Formula; System; Theory; Remark; log10 k at 100 °C (high-pressure limit, k in cm³ molecule⁻¹ s⁻¹); log10 k at 200 °C (high-pressure limit, k in cm³ molecule⁻¹ s⁻¹); log10 k at 300 °C (high-pressure limit, k in cm³ molecule⁻¹ s⁻¹); log10 k at 400 °C (high-pressure limit, k in cm³ molecule⁻¹ s⁻¹)
reaction of WF6 with SiHCl3 to form W(SiCl3)F5 and HF in the gas phase; -; transition-state theory with Eckart tunneling on PW6B95-D3(BJ)//ωB97X-D3(BJ); not checked against measurements; -45.5; -39.0; -34.7; -31.6
gas-phase reaction WF6 + cyclo[NHSiH2NHSiH2] → W(NHSiH2NHSiH2F)F5; "second reactant: a molecular model of a silazane ring of two Si; surface modeled: silicon nitride"; transition-state theory with Eckart tunneling on PBE0-D3(BJ)//ωB97X-D3(BJ); "not checked against measurements; a structure keeps a stray imaginary mode; overstated, as the saddle lies below the reactants"; -16.0; -15.8; -15.7; -15.6